First-principles data

rev-vdW-DF2 gives a single Br_Si defect in the first atomic layer of Ni/Si-terminated NiSi(111) (cell edges b₀ < a₀ < c₀) (remark: metastable, as the impurity lies lower away from the site) a height of Br above the clean surface's top atoms of 0.61 Å, a displacement of Br from the lattice site of 0.67 Å, a distance from Br to the nearest Ni of 2.46 Å, a Bader charge of Br of -0.36 e and a largest displacement of a host atom of 0.16 Å.

rev-vdW-DF2 predicts that the Br_Si defect in the topmost plane of the Si-terminated (101̄2) surface of TaSi₂ (optimized geometry has Br off its nominal site) has a height of Br above the clean surface's top atoms of 1.03 Å, a displacement of Br from the lattice site of 1.72 Å, a distance from Br to the nearest Ta of 2.65 Å, a Bader charge of Br of -0.55 e and a largest displacement of a host atom of 0.12 Å.

rev-vdW-DF2 gives a single substitutional Br impurity in the surface plane of Mo(111) (optimized geometry has Br off its nominal site) (remark: metastable, as the impurity lies lower away from the site) a height of Br above the clean surface's top atoms of 0.98 Å, a displacement of Br from the lattice site of 1.84 Å, a distance from Br to the nearest Mo of 2.74 Å, a Bader charge of Br of -0.55 e and a largest displacement of a host atom of 0.11 Å.

rev-vdW-DF2 gives a single substitutional Br impurity in the surface plane of Ru(0001) (optimized geometry has Br off its nominal site) a height of Br above the clean surface's top atoms of 1.75 Å, a displacement of Br from the lattice site of 2.14 Å, a distance from Br to the nearest Ru of 2.51 Å, a Bader charge of Br of -0.33 e and a largest displacement of a host atom of 0.09 Å.

rev-vdW-DF2 gives the MnP-type RhSi(011) slab with one Br-for-Si substitution 1.4 Å from its Si-terminated surface (cell edges b₀ < a₀ < c₀) (remark: metastable, as the impurity lies over 1 eV lower away from the site) a height of Br above the clean surface's top atoms of -1.26 Å, a displacement of Br from the lattice site of 0.23 Å, a distance from Br to the nearest Rh of 2.48 Å, a distance from Br to the nearest Si of 2.79 Å, a Bader charge of Br of -0.23 e and a largest displacement of a host atom of 0.39 Å.

rev-vdW-DF2 gives Br-doped stepped Ir(211) (one substitutional dopant in the top plane) (optimized geometry has Br off its nominal site) a height of Br above the clean surface's top atoms of 1.60 Å, a displacement of Br from the lattice site of 2.28 Å, a distance from Br to the nearest Ir of 2.49 Å, a Bader charge of Br of -0.20 e and a largest displacement of a host atom of 0.13 Å.

rev-vdW-DF2 predicts that Br substituting for one Si atom at a depth of 4.6 Å in Si-terminated NiSi₂(111) has a height of Br above the clean surface's top atoms of -4.48 Å, a displacement of Br from the lattice site of 0.13 Å, a distance from Br to the nearest Ni of 2.44 Å, a distance from Br to the nearest Si of 2.84 Å, a Bader charge of Br of -0.32 e and a largest displacement of a host atom of 0.23 Å.

rev-vdW-DF2 predicts that Br in place of one Ni atom 0.2 Å below the Al/Ni-terminated NiAl(110) surface (Br relaxes off the site) has a height of Br above the clean surface's top atoms of 1.63 Å, a displacement of Br from the lattice site of 2.25 Å, a distance from Br to the nearest Ni of 2.50 Å, a distance from Br to the nearest Al of 2.69 Å, a Bader charge of Br of -0.68 e and a largest displacement of a host atom of 0.11 Å.